DFT results

According to transition-state theory on rev-vdW-DF2//r2SCAN+rVV10, the ligand transfer F* + Hacac → acac* + HF, which hands acac to a top Al atom (originally bonded to 2 O and 2 F) on α-Al₂O₃(0001) slab with a fluorinated surface holding 10.2 F per nm² (surface area of 1.37 nm² per cell) (remark: r2SCAN+rVV10 missed its lab check on barriers; the starting site has a lower form) has a common logarithm of the elementary-step rate constant in s⁻¹ at 150 °C, referenced to the adsorbed state of 5.2, a common logarithm of the elementary-step rate constant in s⁻¹ at 250 °C, referenced to the adsorbed state of 6.6 and a common logarithm of the elementary-step rate constant in s⁻¹ at 350 °C, referenced to the adsorbed state of 7.5.
At the transition-state theory on HSE06-D3(BJ)//r2SCAN+rVV10 level, the reaction Bi (adatom) + As (top layer) → Bi (top layer) + As (adatom) (an adatom's exchange into the top layer) on clean InAs (110) facet (A = 1.57 nm² per surface cell) (remark: not checked against measurements; a lower path may exist) shows a log10 k (k in s⁻¹) at 400 °C of 3.6, a log10 k (k in s⁻¹) at 550 °C of 5.2 and a log10 k (k in s⁻¹) at 700 °C of 6.3.
According to transition-state theory on r2SCAN+rVV10, the reaction O-HfCl3* + H2O + H2O → O-HfCl2(OH)* + HCl + H2O (co-reactant's ligand exchange; following O-H* + HfCl4 → O-HfCl3* + HCl; the grafted Hf is bonded to one O and one OH of the surface) on SiO₂(101) surface (α-cristobalite) bearing 4.9 OH/nm² as single silanols (A = 1.63 nm² per surface cell) (remark: this method missed its lab check on barriers; a lower path may exist; the products lie above the transition state; the saddle may be that of another motion) has a log k (base 10, s⁻¹) referenced to the adsorbed state, T = 100 °C of -3.7, a log k (base 10, s⁻¹) referenced to the adsorbed state, T = 200 °C of -0.2, a log k (base 10, s⁻¹) referenced to the adsorbed state, T = 300 °C of 2.1 and a log k (base 10, s⁻¹) referenced to the adsorbed state, T = 400 °C of 3.7.
At the transition-state theory on RPBE//r2SCAN+rVV10 level, the reaction N-H* + N-Si(SiCl3)Cl2* → (N)2Si(SiCl3)Cl* + HCl (later ligand exchange; following N-H* + Si2Cl6 → N-Si(SiCl3)Cl2* + HCl; the grafted Si is bonded to one NH of the surface; SiCl3 = trichlorosilyl) on β-Si3N4(0001) with 6.0 NH2 and 6.0 NH per nm² (1.50 nm² cell) (remark: r2SCAN+rVV10 missed its lab check on barriers; may be largely strain; the products lie above the transition state; the saddle may be that of another motion) shows a log10 k (k in s⁻¹) at 100 °C of -5.1, a log10 k (k in s⁻¹) at 200 °C of -1.1, a log10 k (k in s⁻¹) at 300 °C of 1.6 and a log10 k (k in s⁻¹) at 400 °C of 3.5.
At the transition-state theory on ωB97M-V//r2SCAN+rVV10 level, the reaction Mg(C5H5)2(g) + H* → MgC5H5* + C5H6(g) (exchange with a surface group; the molecule's C atom bonds to the surface group's H atom, and the rest of the molecule stays on the surface) at a surface N adatom on AlN (0001) growth surface, 2×2, with N adatoms and H surface coverage (A = 1.00 nm² per surface cell) (remark: not checked against measurements; a higher saddle may lie on the way; the products lie above the transition state; the saddle covers only a later part of the step) shows a log10 of the rate constant in s⁻¹ from the start of the path at 1100 °C of 7.8, a log10 of the rate constant in s⁻¹ from the start of the path at 1350 °C of 8.6 and a log10 of the rate constant in s⁻¹ from the start of the path at 1600 °C of 9.1.
According to transition-state theory on r2SCAN+rVV10, the etch step (*Si)2SiCl2 + Cl(g) → (*Si)SiCl3 + *Si• (Cl• breaking the Si-Si back bond; once the site has reacted with 1 Cl2) on Si(100)(2×1)-Cl, one Cl atop each dimer atom (surface area of 1.18 nm² per cell) (remark: this method missed its lab check on barriers; includes the strain of a crowded layer; semilocal DFT tends to lower or remove radicals' barriers; the path was followed in a higher electronic state; the saddle may be that of another motion) has a common logarithm of the elementary-step rate constant in s⁻¹ at 25 °C, referenced to the adsorbed state of 10.0, a common logarithm of the elementary-step rate constant in s⁻¹ at 250 °C, referenced to the adsorbed state of 11.0 and a common logarithm of the elementary-step rate constant in s⁻¹ at 600 °C, referenced to the adsorbed state of 11.4.
At the transition-state theory on RPBE//r2SCAN+rVV10 level, the reaction O-H* + (O)2GaEt* → (O)3Ga* + C2H6 (later ligand exchange; following O-H* + GaEt3 → O-GaEt2* + C2H6 and then O-H* + O-GaEt2* → (O)2GaEt* + C2H6; the grafted Ga is bonded to two O and two OH of the surface) on hydroxylated β-Ga₂O₃(010) with 5.8 terminal and 5.8 bridging OH/nm² (A = 1.37 nm² per surface cell) (remark: r2SCAN+rVV10 missed its lab check on barriers) shows a log10 k (k in s⁻¹) at 100 °C of -6.2, a log10 k (k in s⁻¹) at 200 °C of -2.1, a log10 k (k in s⁻¹) at 300 °C of 0.5 and a log10 k (k in s⁻¹) at 400 °C of 2.4.
At the transition-state theory on RPBE//r2SCAN+rVV10 level, the etch step *PtF3 + *F → PtF4(g) (the Pt is an adatom, and takes F from the terrace) on Pt(111) with 8.4×10¹⁴ F/cm² on its terrace (surface area of 1.07 nm² per cell) (remark: not checked against measurements; a higher saddle may lie on the way; its electronic state is in doubt; the products lie above the transition state) shows a log10 k for crossing the barrier at 25 °C (k in s⁻¹) of 4.0, a log10 k for crossing the barrier at 250 °C (k in s⁻¹) of 7.6 and a log10 k for crossing the barrier at 600 °C (k in s⁻¹) of 9.5.
According to transition-state theory on RPBE//r2SCAN+rVV10, the etch step *TiF + *F → TiF2(g) (the Ti is an adatom, and takes F from the terrace) on Ti(0001) with 0.8×10¹⁴ F/cm² on its terrace (surface area of 1.19 nm² per cell) (remark: not checked against measurements; a higher saddle may lie on the way; its electronic state is in doubt; r2SCAN+rVV10's magnetism here may be an artefact; the products lie above the transition state) has a log10 k for crossing the barrier at 25 °C (k in s⁻¹) of 2.9, a log10 k for crossing the barrier at 250 °C (k in s⁻¹) of 7.3 and a log10 k for crossing the barrier at 600 °C (k in s⁻¹) of 9.6.
According to transition-state theory on HSE06-D3(BJ)//r2SCAN+rVV10 with a CCSD(T) cluster correction, the reaction PH3(g) → PH2* + H* (dissociative adsorption; PH2 goes to the Si atom and H to the Ge atom) at two bonded surface atoms (bare Si and bare Ge) on otherwise hydrogen-terminated Si(110) surface (A = 1.25 nm² per surface cell) (remark: r2SCAN+rVV10 missed its lab check on barriers) has a log k (base 10, s⁻¹) referenced to the adsorbed state, T = 800 °C of 8.8 and a log k (base 10, s⁻¹) referenced to the adsorbed state, T = 1000 °C of 9.4.
According to transition-state theory on ωB97M-V//r2SCAN+rVV10, the ligand transfer F* + BCl3 → Cl* + BFCl2, which hands Cl to a top In atom (originally bonded to 3 O and 3 F) on fluorinated In₂O₃(111) surface of the bixbyite phase at a F coverage of 3.4 nm⁻² (surface area of 1.78 nm² per cell) (remark: r2SCAN+rVV10 missed its lab check on barriers; a higher saddle may lie on the way; a lower path may exist; the barrier may be largely the molecule's release from another site) has a common logarithm of the elementary-step rate constant in s⁻¹ at 150 °C, referenced to the adsorbed state of -3.8, a common logarithm of the elementary-step rate constant in s⁻¹ at 250 °C, referenced to the adsorbed state of -0.5 and a common logarithm of the elementary-step rate constant in s⁻¹ at 350 °C, referenced to the adsorbed state of 1.7.
At the transition-state theory on HSE06-D3(BJ)//r2SCAN+rVV10 level, the reaction SiH3CH3(g) → SiH2CH3* + H* (dissociative adsorption; SiH2CH3 goes to the Ge atom and H to the Si atom) at the two atoms of one dimer (bare Si and bare Ge) on clean Si₀.₇₅Ge₀.₂₅(001)-(2×1) at the in-plane lattice constant of Si (−1.0% strain) (A = 2.36 nm² per surface cell) (remark: r2SCAN+rVV10 missed its lab check on barriers; one random arrangement of the alloy) shows a log k (base 10, s⁻¹) referenced to the adsorbed state, T = 800 °C of 10.0 and a log k (base 10, s⁻¹) referenced to the adsorbed state, T = 1000 °C of 10.4.
According to transition-state theory on HSE06-D3(BJ)//r2SCAN+rVV10, the reaction O-H* + O-Zr(NEtMe)3* → (O)2Zr(NEtMe)2* + HNEtMe (later ligand exchange; following O-H* + Zr(NEtMe)4 → O-Zr(NEtMe)3* + HNEtMe; the grafted Zr is bonded to two O of the surface) on hydroxylated m-ZrO₂(-111) with 4.5 bridging OH groups per nm² (A = 1.33 nm² per surface cell) (remark: r2SCAN+rVV10 missed its lab check on barriers; the products lie above the transition state) has a log10 k (k in s⁻¹) at 100 °C of -1.8, a log10 k (k in s⁻¹) at 200 °C of 1.4, a log10 k (k in s⁻¹) at 300 °C of 3.5 and a log10 k (k in s⁻¹) at 400 °C of 5.0.
According to transition-state theory on HSE06-D3(BJ)//r2SCAN+rVV10, the ligand transfer F* + AlCl(CH3)2 → Cl* + AlF(CH3)2, which hands Cl to a top Hf atom (originally bonded to 5 F and 1 O) on amorphous HfO2 with 6.7 F per nm² (1.19 nm² cell) (remark: r2SCAN+rVV10 missed its lab check on barriers; a higher saddle may lie on the way; a lower path may exist; one patch of a glass that a learned potential made; the barrier may be largely the molecule's release from another site; the products lie above the transition state; the surface is metastable, as it has a lower form) has a common logarithm of the elementary-step rate constant in s⁻¹ at 150 °C, referenced to the adsorbed state of 1.5, a common logarithm of the elementary-step rate constant in s⁻¹ at 250 °C, referenced to the adsorbed state of 3.6 and a common logarithm of the elementary-step rate constant in s⁻¹ at 350 °C, referenced to the adsorbed state of 5.0.
According to transition-state theory on r2SCAN+rVV10, the reaction H* + H* → H2(g) (recombinative desorption) at neighbouring atoms of two dimers in one row (Si-H and Si-H) on H-covered Si(001)-2×1, with one C atom as the first atom's partner in its dimer (2.36 nm² cell) (remark: this method missed its lab check on barriers) has a log10 k (k in s⁻¹) at 400 °C of -3.4, a log10 k (k in s⁻¹) at 600 °C of 0.6, a log10 k (k in s⁻¹) at 800 °C of 3.2 and a log10 k (k in s⁻¹) at 1000 °C of 5.0.
According to transition-state theory on RPBE//r2SCAN+rVV10, the reaction H* + H* → H2(g) (recombinative desorption) at the two atoms of one dimer (Ge-H and Ge-H) on Ge(001)-(2×1), bare except at the reaction site (A = 2.56 nm² per surface cell) (remark: r2SCAN+rVV10 missed its lab check on barriers; a higher saddle may lie on the way; other bonds change too; the surface rearranged as it relaxed) has a log10 k (k in s⁻¹) at 300 °C of -0.9, a log10 k (k in s⁻¹) at 400 °C of 1.3 and a log10 k (k in s⁻¹) at 500 °C of 2.9.